| crystal | space group | system | theory | remark | result |
|---|---|---|---|---|---|
| MgBe₄Te₅ | No. 4 | - | HSEsol | - | theoretical Eg 2.96 eV |
| Cu₂TiTa₃O₁₁ | No. 9 | temperature: 300 | r²SCAN+U | - | four-phonon contribution to the total scattering rate of heat-carrying phonons at 300 K (BTE, r2SCAN+U) 10.0 %; mean free path at which the normalized cumulative κph reaches 0.5 at 300 K in r²SCAN+U BTE calculations 12.0 nm |
| Nb3Ga2 | P4/mbm | spin-orbit: if heavy | r²SCAN | - | minimum over directions of the phonon-limited resistivity ρ at 300 K (r2SCAN, with SOC correction if any) 12.08 μΩ cm; resistivity anisotropy ρ_max/ρ_min (r2SCAN, with any spin-orbit correction) 2.14; r2SCAN Ziman electron-phonon resistivity at 77 K, SOC-corrected where applicable 2.54 μΩ cm; r2SCAN phonon-limited temperature coefficient of resistivity α at 300 K with any correction for spin-orbit coupling 0.371 % per K; Drude relaxation time at 300 K (r2SCAN, with any spin-orbit correction) 18.8 fs; plasma energy ħω_p (r2SCAN) 3.72 eV |
| Li₂Sr₂Ca₂Ge₂Te₄Se₃ | No. 166 | - | r²SCAN+rVV10 | - | static εr 48.2 |
| stannous oxide (SnO) | No. 186 | - | r²SCAN | - | optical permittivity ε_opt 6.41; min ω_opt(Γ) -19 cm-1; frequency of the highest optical mode at the Γ point (LO–TO splitting included) 480 cm-1 |
| AgZn₂AlSe₄ | No. 82 | - | HSE06+D3 | - | theoretical Eg 2.22 eV |
| Mg₃P₈Te₃ | No. 11 | - | r²SCAN+rVV10 with independent particles and HSE06's gap | - | spread in the absorption edge across light polarizations 1.04 eV; ε∞ (IPA) 7.19; theoretical maximum solar cell efficiency for a film 500 nm thick 31.5 %; α(589 nm) 4.47 per μm |
| Ca₂InS₃ | No. 164 | (101̄3) slab | r²SCAN+rVV10 | - | surface energy σ 0.39 J m⁻² |
| ScTi2B6 | P6/mmm | - | r²SCAN | - | magnetic moment 0.00 μB per atom |
| Hf₆Sn₂O | No. 225 | - | r²SCAN | - | volume 19.4 Å³/atom |
| GeS2 | P42/nmc | start: r²SCAN | G0W0@r²SCAN | - | minimum direct G0W0 band gap (r2SCAN starting point) 2.92 eV; minimum direct gap minus fundamental gap from G0W0 on top of r2SCAN 0.18 eV |
| AlSi₇C₇N | No. 160 | (101̄4) slab | r²SCAN | may be polar | surface energy σ 3.03 J m⁻² |
| LuYO₂(O₂) | No. 8 | - | r²SCAN | - | compression modulus 165 GPa |
| MgCdSb2 | P212121 | temperature: 300 | Boltzmann equation in PET-MAD, on a structure that the potential relaxed and DFT didn't | - | directionally averaged lattice contribution to the thermal conductivity at 300 K (MLFF + BTE) 1.53 W/m·K; highest principal lattice thermal conductivity at 300 K from the Peierls–Boltzmann equation with a machine-learned force field 1.65 W/m·K; lowest directional lattice thermal conductivity at 300 K from the Boltzmann transport equation with a machine-learning interatomic potential 1.42 W/m·K; ratio of largest to smallest principal lattice thermal conductivity at 300 K from the phonon Boltzmann equation with a machine-learnt potential 1.16; directionally averaged lattice thermal conductivity κL of the isotopically pure crystal at 300 K from the phonon BTE with an ML potential 1.53 W/m·K; mean relative phonon linewidth at 300 K (BTE, machine-learning potential) 3.00 % |
| NaGaBiSb₃ | No. 62 | temperature: 600, bands: hse06, carriers: electrons, doping: 19 | perturbation theory (r²SCAN) | - | ε∞ (AMSET input) 16.3 |
| HfNb3O6 | R-3 | (21-31) surface | r²SCAN | - | surface energy σ 1.30 J m⁻² |
| Te3S | P3121 | temperature: 300, bands: hse06, carriers: electrons, doping: 19 | AMSET without the carriers' screening of phonons (r²SCAN's bands fitted to HSE06's, with spin-orbit coupling) | - | thermoelectric power from AMSET for 10¹⁹ electrons/cm³ at 300 K -305 μV/K; n-type PF_max at 300 K calculated with AMSET 17.8 μW/(cm K²); (S²σ)_max along the best-performing axis (n-type, T = 300 K, AMSET) 19.3 μW/(cm K²); ratio of the maximum n-type power factor along the best axis to the worst-axis power factor at the same carrier concentration (AMSET, 300 K) 1.1; peak dimensionless figure of merit for electron carriers at 300 K with an assumed phonon thermal conductivity κph 0.38 |
| CdMn₃In₈O₁₆ | No. 115 | temperature: 300, grain: 50 | r²SCAN+U | - | four-phonon contribution to the total scattering rate of heat-carrying phonons at 300 K (BTE, r2SCAN+U) 3.7 %; mean free path at which the normalized cumulative κph reaches 0.5 at 300 K in r²SCAN+U BTE calculations 224.5 nm; κL/κL,bulk for 50 nm grains at 300 K (r2SCAN+U) 30 % |
| CdZnSi₂As₂P₂ | No. 1 | - | r²SCAN | - | ρ_calc 4.35 g/cc; energy above the convex hull of competing phases 25 meV per atom; cohesive energy Ec 3.33 eV atom⁻¹ |
| BaYAlTiO₆ | No. 7 | - | at 0 K, r²SCAN | - | largest clamped electro-optic coefficient 13.73 pm/V; largest clamped electro-optic figure of merit n³r/ε with ε along the field 4.50 pm/V; clamped Pockels figure of merit n³r maximised over direction 134.5 pm/V |
| Li₂LaAlS₄ | No. 121 | - | r²SCAN | - | TDDFT reflectance at 58.4 nm 6.4 %; TDDFT reflectance at 30.4 nm 0.37 %; TDDFT absorption depth at 58.4 nm 14.8 nm; TDDFT absorption depth at 30.4 nm 116.1 nm |
| ErIn₂Ga₄ | No. 65 | - | r²SCAN | - | ρ_calc 7.53 g/cc; total DOS at the Fermi energy 0.366 per eV per atom |
| Mg₄VO₅ | No. 166 | - | r²SCAN+U | - | G 130 GPa; elastic modulus (E) 310 GPa |
| Li₃Mg₂CdBi₃ | No. 44 | - | r²SCAN+rVV10 | - | ρ_calc 5.77 g/cc; energy above the convex hull of competing phases 2 meV per atom; cohesive energy Ec 2.40 eV atom⁻¹ |